Calculated properties

When aqueous Sc-N scission with OH⁻ as the etching species (ScF$_2$(H$_2$O)-NHSc(OH)$_2$(H$_2$O) cluster for ScN) (microsolvated by 3 additional H2O, c(etchant) = 1 mol/L, bond hydrolysis) is calculated with ωB97M-V/SMD//B3LYP-D4 (remark: this method missed its lab check; the change with temperature is unreliable; the metal has fewer neighbors than in many solids, so may react far more easily than its film; the metal may hold too few waters; ωB97M-V's barriers on metals are below measured ones; forms with a further bridge, which can be much lower, were left out), the overall free-energy barrier ΔG‡ (80 °C, largest climb from the reactants or any earlier minimum) is 44.9 kJ/mol and the log10(k$_{Eyring}$/s⁻¹) per bond at 80 °C with 1 mol/L etchant is 6.2. We ran r2SCAN+rVV10 on a bilayer of WSSe (Se-W-S from the bottom) on WSSe (S-W-Se from the bottom) with its upper layer shifted 5/12 of the cell's long diagonal from AbA AbA stacking (at +2% biaxial strain, sites lettered from the bottom, anions in capitals, AbA BcB is at 1/3) (remark: not checked against measurements) and found that its energy difference ΔE with respect to the AbA BcB stacking order is 7.92 meV per unit cell, its interlayer spacing d (between the facing atomic planes) is 3.361 Å and its electrostatic potential step Δφ across the slab (vacuum above minus below) is -27.0 mV. When the third transition state in the aqueous cleavage of the Si-C bond of SiF3-CH2Cl (a cluster model of a low-k film, as made or after a plasma) by HF2⁻ (3 further explicit waters, etchant at 1 mol/L, associative path; at this point: Si-C breaks and 2 H transfers) is calculated with ωB97M-V/SMD//B3LYP-D4, the WBI(Si–C_leaving) is 0.29, the IAO atomic charge at the Si centre is 2.00 e and the q$_{IAO}$(leaving C) is -0.71 e. When the recoil ejection of S from the surface of rearranged form of bare monoclinic HfO2(001), then modified (O replaced by S: 2.8 per nm²) (kick along the outward normal to the S atom, which has 2 S-Hf bonds to the surface and is outermost, 1.06 nm² cell at 0 K, one trajectory after a recoil of 8.662 eV) is calculated with r2SCAN molecular dynamics, the restoring force F acting on the recoiling S atom at 92.17 fs is 0.41 eV/Å. When the gas-phase ligand exchange Ir(Me-amd)(CO)2 + AlH3 → IrH(CO)2 + AlH2(Me-amd) (Me-amd: N,N'-dimethylacetamidinate) is calculated with ωB97X-D3(BJ), the interatomic distance R(Ir-H) of the newly created bond in the first product is 1.54 Å, the Mayer bond order of the new Ir-H bond in the first product is 0.97, the net atomic charge of Ir in the first product by Hirshfeld partitioning is -0.01 e, the d(Al–N) of the new bond in the second product is 1.93 Å, the second-product Mayer bond order for the newly created Al–N bond is 1.31 and the net charge on Al in the second product from Hirshfeld population analysis is 0.39 e. We ran r2SCAN-D4//ωB97X-D3(BJ) on the TiH$_3$Cl···SiH$_3$Cl product complex formed by gas-phase ligand exchange between TiH$_2$Cl$_2$ and SiH$_4$ (singlet spin state) (remark: not checked against measurements) and found that its relative enthalpy at 298 K (vs. separated reactants) is 77.6 kJ/mol. We ran RPBE//rev-vdW-DF2 on HCOOH(ads) → HCO(ads) + OH(ads) on Rh(100) and found that its transition-state energy relative to the adsorbed reactant is 0.67 eV and its apparent activation energy relative to the gas-phase reactant is 0.50 eV. We ran HSE on the chlorine-yttrium pair (Cl$_{O}$–Y$_{Al}$) in α-Al$_2$O$_3$ (R$\bar{3}$c, #167) (charge +2, spin 1/2, about C1 symmetry, nucleus: Al with 6 O at 1.84 to 1.98 Å, 1.87 Å from the atom with the most spin) and found that its e²qQ/h of ²⁷Al is -1.90 MHz, its asymmetry parameter η is 0.40, its spin-up minus spin-down electron count in the atom's Voronoi cell is -0.007 electrons, its atomic s spin population ρ$_s$ (PAW sphere) is -0.002 electrons, its PAW-sphere p spin population of the atom is -0.004 electrons and its d-orbital spin population in the atom's PAW sphere is -0.001 electrons. When Sc on Si's site in Si2N2O (Cmc21) (in its lowest form at each charge) is calculated with DD-r2SCAN (remark: the supercell may bias an open shell's anisotropy; not checked against measurements), the biaxial strain coefficient of the formation energy, (001) plane, tensile strain positive, charge state q = 0 is -201 meV/% and the strain derivative of the defect formation energy under uniaxial tension along [100], charge state 0 is -133 meV/%. When an O atom (bonded to 4 Zn; 2.78 Å from the defect) at an O vacancy with one H 4.0 Å away (charge -1; as H on metal; the missing O was bonded to 1 In, 1 Ga and 1 Zn; the metals nearest to the vacant site are Ga at 1.4 Å, In at 1.7 Å, Zn at 2.2 Å, Zn at 3.3 Å and In at 3.5 Å) in amorphous InGaZnO$_4$ is calculated with LAK on r2SCAN geometries (remark: such values missed their lab check; a learned potential made the glass; metals trap two of the electrons, and in HSE06 such forms are almost never as stable as charge +1), the ¹⁷O QCC (C_Q) is 2.50 MHz. We ran DD-PBE0 on HSE06 geometries on the sulfur-vacancy pair (S$_{C}$–V$_{Si}$) in 4H-SiC (P6$_3$mc, #186) (4H polytype, charge -1, spin 1/2, on the hexagonal site of C and the quasi-cubic site of Si, about C1 symmetry, nucleus: Si with 4 C at 1.84 to 1.89 Å, 1.84 Å from the atom with the most spin) and found that its spin-up minus spin-down electron count in the atom's Voronoi cell is 0.009 electrons. When interstitial Pd in Bi3SbTe6 (R-3m) (an ordered alloy) is calculated with r2SCAN+rVV10 with HSE06 band edges (remark: a lower state may be missing; a further charge may be stable; this method missed its lab check), the single stable charge state of the dopant is 0.00 e. When the lanthanum-hydrogen pair (La$_{Zr}$–H$_{i}$) in HfZrO$_4$ (Pc, #7) (polar orthorhombic phase, Hf and Zr in alternate (001) planes, charge -1, spin 1/2, about C1 symmetry, nucleus: Zr with 7 O at 2.12 to 2.38 Å and 1 H at 2.43 Å, with the most spin) is calculated with HSE (remark: not checked against measurements; this charge is never the stable one), the quadrupolar coupling constant of ⁹¹Zr is -18.3 MHz and the asymmetry parameter η is 0.74. We ran RPBE on r2SCAN geometries on vacancy-mediated bismuth diffusion in MoP (P$\bar{6}$m2, #187) (on the Mo sublattice, in a pair with one Mo vacancy) (remark: the same calculation in r2SCAN missed its lab check; a structure wasn't relaxed in its final electronic state; a saddle isn't fully relaxed; an upper bound) and found that its Q at fixed vacancy concentration is 3.33 eV. We ran PBEsol + harmonic transition-state theory on rescaled r2SCAN geometries and vibrations on F$_{i}$ migration in Ta$_2$C (P$\bar{3}$m1, #164) (highest-D direction, (001) in-plane, exposed to HF and H$_2$ each at 1 bar, Henrian behavior and no compound precipitation assumed) (remark: not checked against measurements; one saddle of the network is mostly a move of host atoms, with an assumed prefactor) and found that its log₁₀[Φ/(atoms m⁻¹ s⁻¹)] at 100 °C is -31.3, its log₁₀[Φ/(atoms m⁻¹ s⁻¹)] at 400 °C is -9.6 and its log₁₀[Φ/(atoms m⁻¹ s⁻¹)] at 800 °C is 0.5. When the band of the C-H stretch of CH bonded to two C and O (one mode per cell) at the reacting site after the step O-SiMe3* + AlMe2(OiPr) → O-AlMe(OiPr)* + SiMe4 (earlier: SiMe3(NMe2) binds at O-H and loses NMe2 as HNMe2) on low-cristobalite SiO$_2$(101) (single-silanol coverage: 4.9 nm⁻²) (1.6 nm² per periodic cell) is calculated with GGA-PBEsol (remark: not checked against measurements; the product may have lower forms), the per-cell infrared absorption intensity for light polarized normal to the surface is 4.2 km/mol. When a Zn atom (bonded to 4 O at 1.85 to 2.08 Å) in amorphous Ga-Zn oxide (Ga:Zn = 1:2) (defect-free, quenched sample 3) is calculated with r²SCAN (remark: such values missed their lab check; a learned potential made the glass; the sign means little, as η is near 1), the ⁶⁷Zn NQCC (C_Q) is 26.5 MHz and the electric field gradient asymmetry parameter is 0.90. When the reactant complex of the gas-phase ligand exchange Mo((CH3)3CN)2Cl2 + BH3 → MoH((CH3)3CN)2Cl + BH2Cl (singlet spin state) is calculated with r2SCAN-D4//ωB97X-D3(BJ) (remark: not checked against measurements), the relative enthalpy at 298 K (vs. separated reactants) is -134.1 kJ/mol. We ran ωB97M-V//ωB97X-D3(BJ) on the gas-phase dissociative ionization e⁻ + Te(NH2)(NEt2) → Te(NH2) + NEt2⁺ (rearranged) + 2 e⁻ (remark: not checked against measurements) and found that its thermochemical threshold at 0 K is 6.87 eV. When the gas-phase dissociative ionization e⁻ + AlMe3(py) → AlMe2(py)⁺ + CH3 + 2 e⁻ (py: pyridine) is calculated with CCSD(T)//ωB97X-D3(BJ) (remark: not checked against measurements), the thermochemical threshold at 0 K is 8.09 eV. When manganese impurity atoms dissolved in HfB$_2$ (P6/mmm, #191) (chemical-potential range limited by precipitation of the pure elements or by vacancies forming spontaneously, without other compounds as competing phases) is calculated with r²SCAN (remark: this method missed its lab check; may not be converged with the cell's size; this route is in doubt), the equilibrium E$_a$ for Hf-vacancy-assisted diffusion from the ground-state site, Hf-rich is 10.20 eV and the equilibrium activation energy for diffusion by the Hf vacancy mechanism, relative to its most stable site (B-rich limit) is 6.99 eV. We ran optB88-vdW on rev-vdW-DF2 geometries on an ordered monolayer of the phosphonic acid C7H9O3P (R-PO(OH)2 → RPO3H* + H*, R = benzyl, H* on a surface anion) on unmodified WO$_3$(001) in the monoclinic phase (remark: not checked against measurements; a small difference, which magnifies errors; at one density or more, protons moved, so the layer isn't quite the equation's product) and found that its ΔE per added molecule (1.84 → 3.69 molecules/nm², ΔE < 0 favorable) is -2.7 eV. When a Zn atom (bonded to 4 O; 2.59 Å from the defect) at an O vacancy with one H 4.1 Å away (charge -1; as H on metal; the missing O was bonded to 1 In and 3 Zn; the metals nearest to the vacant site are In at 1.4 Å, Zn at 1.8 Å, Zn at 2.1 Å, Zn at 2.7 Å and Zn at 3.3 Å) in amorphous In-Zn oxide (In:Zn = 1:3) is calculated with LAK on r2SCAN geometries (remark: such values missed their lab check; a learned potential made the glass; it may ionize in a larger cell; metals trap two of the electrons, and in HSE06 such forms are almost never as stable as charge +1; the sign means little, as η is near 1), the ⁶⁷Zn NQCC (C_Q) is 23.4 MHz. We ran PBEsol ΔSCF on r2SCAN+rVV10 geometries on a B atom (bonded to 3 Cl, and to N of the surface) of intact adsorbed BCl3 on TiN(111) with NH adsorbed at 100% of the lattice positions that the next N atoms would occupy (coverage 1.08 × 10¹⁴ cm⁻²) (remark: not checked against measurements; an idealized termination) and found that its B 1s BE shift from B with 3 bonded Cl neighbors in BCl$_3$ vapor (WF of the adsorbate-free surface added) is -4.93 eV.